Calculated properties

Compound	Space group	System	Functional	Result
orthorhombic Al<sub>4</sub>Sc<sub>2</sub>LuGd	Pmmm, No. 47	-	r2SCAN meta-GGA	formation energy -0.43 eV/atom
Be2GaPTe2	P63mc	-	r2SCAN meta-GGA	density 4.74 g/cm³; energy above competing phases 25 meV/atom; cohesive energy 3.52 eV/atom
rhombohedral Ir<sub>3</sub>In<sub>5</sub>Be<sub>4</sub>S<sub>16</sub>	R-3m, No. 166	-	r2SCANh	magnetic moment 0.00 μB/atom
orthorhombic Sc<sub>2</sub>MgCaO<sub>5</sub>	Cmcm, No. 63	-	DFT (PBE)	density 3.72 g/cm³; energy above competing phases 17 meV/atom; cohesive energy 6.24 eV/atom
Sr2NiRhO6	C2/m	-	r2SCAN+U	density 5.61 g/cm³; energy above competing phases 54 meV/atom
tetragonal GaRbH<sub>2</sub>	I4<sub>1</sub>/amd, No. 141	-	r2SCAN meta-GGA	magnetic moment 0.00 μB/atom
trigonal Ca<sub>2</sub>SrBr<sub>6</sub>	P321, No. 150	-	r2SCAN+rVV10	formation energy -2.31 eV/atom
orthorhombic Rh<sub>3</sub>Ru<sub>2</sub>La<sub>2</sub>B<sub>4</sub>	Fmmm, No. 69	-	r2SCAN meta-GGA	magnetic moment 0.00 μB/atom
hexagonal Tl<sub>2</sub>CaP<sub>2</sub>	P6<sub>3</sub>/mmc, No. 194	-	r2SCAN meta-GGA	formation energy -0.46 eV/atom
monoclinic Mg<sub>4</sub>AsPN<sub>6</sub>	Cm, No. 8	-	r2SCAN meta-GGA	density 3.49 g/cm³; cohesive energy 4.37 eV/atom
cubic CsMnF3	Pm-3m	start: HSE06	spin-polarised G0W0 from HSE06 (with PBE+U's spin-orbit coupling added)	band gap by G0W0 from HSE06 with spin-orbit coupling 8.29 eV; splitting of the conduction edge between the spins by G0W0 from HSE06 with spin-orbit coupling 0.00 eV; margin from the conduction edge up to the lowest empty d level by G0W0 from HSE06 with spin-orbit coupling 1.99 eV
tetragonal Si<sub>7</sub>C	I-42m, No. 121	-	DFT (PBE)	magnetic moment 0.00 μB/atom